DFT results

Formula; Space group; Functional; Relative energy vs. P2/c ordering [meV atom⁻¹]
indium niobate; No. 18; HSE06; 87.17